Sc2MgIr4Al in P4/mmm
functional: DFT-r2SCAN
ε$_2$^inter(0.5 eV): 11
ε$_2$^inter(0.75 eV): 7.4
ε$_2$^inter(1 eV): 14
ε$_2$^inter(1.25 eV): 27
ε$_2$^inter(1.5 eV): 33
ε$_2$^inter(2 eV): 20

SrMg$_2$CoH$_8$ in P$\bar{3}$m1, #164
functional: DFT-r2SCAN
mean Bader effective charge Q$_B$ of Sr: 1.52 e
mean Bader effective charge Q$_B$ of Mg: 1.68 e
mean Bader effective charge Q$_B$ of Co: 0.03 e
mean Bader effective charge Q$_B$ of H: -0.61 e